compound  symmetry  functional  result
TaV5  P63/mmc  r²SCAN  mean ε2 over 800–2500 nm (interband only, no Drude term) 49
C14H20O2S  #1  r2SCAN with spin–orbit coupling  valence-band spin splitting 0.00 meV; conduction band spin-splitting energy 0.00 meV
SrGa3 intermetallic  #194  r²SCAN  ε_1 at 633 nm -2.6; ε_2 at 633 nm 15
SrPd6In6 intermetallic  #71  r²SCAN  CIELAB lightness L* 83; redness (a*) -2; b* value 7; metric chroma C*_ab 7
Ba2Ni4InSn intermetallic  #164  r²SCAN  formation energy -0.24 eV atom⁻¹
cadmium iridium bromide CdIrBr6  #12  r2SCAN+rVV10  conduction-band effective mass along b 4.7 mₑ; effective mass of electrons along the crystallographic a axis 6.5 mₑ
PbO2Br2  #12  r2SCAN+rVV10  unsigned on-site spin magnetic moment (O, w/ SOC) 0.57 μ_B
HfTi5Fe6 intermetallic  #65  r²SCAN  ε_1 at 633 nm 22; ε_2 at 633 nm 36
Li2YPuS4  P2/m  r²SCAN  4d-projected electron count per Y site in the occupied bands 1.7; 6d-projected electron count per Pu site in the occupied bands 2.1; 5f-projected electron count per Pu site in the occupied bands 5.3; band center ε_5f − E_VBM of occupied Pu states -0.75 eV; 3p-projected electron count per S site in the occupied bands 4.8; band center ε_3p − E_VBM of occupied S states -3.06 eV
PdAgAu6 intermetallic  #38  r²SCAN  11 component of the elastic stiffness tensor in Voigt notation 211 GPa; 12 component of the elastic stiffness tensor in Voigt notation 115 GPa; 13 component of the elastic stiffness tensor in Voigt notation 116 GPa; 22 component of the elastic stiffness tensor in Voigt notation 204 GPa; 23 component of the elastic stiffness tensor in Voigt notation 139 GPa; 33 component of the elastic stiffness tensor in Voigt notation 198 GPa
Zr4NiGa3 intermetallic  #25  r²SCAN  ε_1 at 633 nm 0.30; ε_2 at 633 nm 14
zinc gold tin telluride ZnAu2SnTe4  #121  HSE  calculated band-gap energy 0.00 eV